First-principles data

Compound; Space group; Theory; Shortest Te–O bond length [angstrom]; Shortest Ca–O bond length [angstrom]; Shortest Pb–O bond length [angstrom]
CaPb2TeO6; P21/c; DFT-r2SCAN; 1.93; 2.31; 2.51